{"formula": "Sc2NiAl", "sg": "P4/mmm", "xc": "DFT-r2SCAN", "Ni quadrupolar coupling constant CQ (absolute value) [MHz]": 0.441, "frequency of the uppermost Ni NQR line [MHz]": 0.221, "principal EFG component Vzz at the Al site [×10²¹ V/m²]": -0.68, "electric field gradient asymmetry η at the aluminum nucleus": 0.00, "Al quadrupolar coupling constant CQ (absolute value) [MHz]": 2.41, "frequency of the uppermost Al NQR line [MHz]": 0.722}
{"formula": "orthorhombic MnTiHf", "sg": "Imma", "xc": "DFT-r2SCAN", "Ti quadrupolar coupling constant CQ (absolute value) [MHz]": 6.25, "frequency of the uppermost Ti NQR line [MHz]": 1.33, "principal EFG component Vzz at the Mn site [×10²¹ V/m²]": -0.64, "electric field gradient asymmetry η at the manganese nucleus": 0.50, "Mn quadrupolar coupling constant CQ (absolute value) [MHz]": 5.08, "frequency of the uppermost Mn NQR line [MHz]": 1.46}